compound & space group & system & theory & remark & result \\
\hline
MoSeTe & P$\bar{6}$m2 & +3.6% biaxial strain in the (0001) plane, other dimensions held & rev-vdW-DF2 & - & energy relative to the unstrained cell 31.22 meV/atom; mean in-plane stress, positive in tension 5.779 GPa \\
Sr$_{2}$HfZrO$_{6}$ & I4/m & -1.5% biaxial strain in the (001) plane, other dimensions held & CHGNet 0.3.0 (machine-learned potential) & - & energy relative to the unstrained cell 5.811 meV/atom; mean in-plane stress, positive in tension -4.793 GPa \\
Ba$_{3}$Ti$_{2}$SnO$_{9}$ & Pmm2 & +1.5% uniaxial strain along [010] & MACE-MPA-0 (machine-learned potential) & - & energy relative to the unstrained cell 1.832 meV/atom; uniaxial stress, positive in tension 2.798 GPa \\
BaCaTi$_{2}$O$_{6}$ & P4/mmm & +2.25% uniaxial strain along [100] & GGA-PBEsol & - & energy relative to the unstrained cell 4.551 meV/atom; uniaxial stress, positive in tension 5.445 GPa \\
Zn$_{2}$SSe & P3m1 & -0.5% biaxial strain in the (0001) plane & Stillinger-Weber (force field) & - & energy relative to the unstrained cell 0.477 meV/atom; mean in-plane stress, positive in tension -0.706 GPa \\
GaAl3O6 & Cm & -0.75% biaxial strain in the (001) plane & GGA-PBEsol & - & energy relative to the unstrained cell 1.356 meV/atom; mean in-plane stress, positive in tension -2.800 GPa \\
WMo$_{3}$S$_{6}$Se$_{2}$ & P$\bar{6}$m2 & +2.25% uniaxial strain along [11-20] & PET-OMat-S+D3(BJ) (machine-learned potential) & - & energy relative to the unstrained cell 5.195 meV/atom; uniaxial stress, positive in tension 4.002 GPa \\
Ba$_{2}$YTaO$_{6}$ (barium yttrium tantalate) & P4/mmm & +2% uniaxial strain along [110] & GGA-PBEsol & - & energy relative to the unstrained cell 4.459 meV/atom; uniaxial stress, positive in tension 4.844 GPa \\
BiSbTe$_{3}$ & P2/m & +3% uniaxial strain along [010], other dimensions held & PBE+D3 & doubtful & energy relative to the unstrained cell 6.192 meV/atom \\
CaAg$_{2}$GeO$_{4}$ & I$\bar{4}$2m & +0.8% uniaxial strain along [100] & GGA-PBEsol & - & energy relative to the unstrained cell 0.106 meV/atom; uniaxial stress, positive in tension 0.306 GPa \\
Hf2Ti2S4TeSe3 & - & sheet, +1.5% uniaxial strain along a shortest lattice vector & r²SCAN & - & energy relative to the unstrained cell 1.668 meV/atom; uniaxial stress, positive in tension 1.006 N/m \\
MnNiP & P$\bar{6}$2m & -0.8% biaxial strain in the (11-20) plane & PET-OMat-S (machine-learned potential) & - & energy relative to the unstrained cell 1.138 meV/atom; mean in-plane stress, positive in tension -2.067 GPa \\
AgGaSn & I4mm & +2% biaxial strain in the (001) plane & MACE-MPA-0 (machine-learned potential) & - & energy relative to the unstrained cell 2.030 meV/atom; mean in-plane stress, positive in tension 0.700 GPa \\
SrCaAl$_{4}$Si$_{4}$ & P2/m & -2% biaxial strain in the (001) plane & MACE-MPA-0 (machine-learned potential) & - & energy relative to the unstrained cell 6.399 meV/atom; mean in-plane stress, positive in tension -2.425 GPa \\
CaAl$_{2}$HfO$_{6}$ & Imm2 & +1.2% uniaxial strain along [100] & PET-OMAD-S (machine-learned potential) & - & energy relative to the unstrained cell 1.231 meV/atom; uniaxial stress, positive in tension 3.297 GPa \\
hexagonal MnNiGe & P6$_{3}$/mmc & -1% biaxial strain in the (0001) plane & SevenNet-l3i5 (machine-learned potential) & - & energy relative to the unstrained cell 2.899 meV/atom; mean in-plane stress, positive in tension -3.799 GPa \\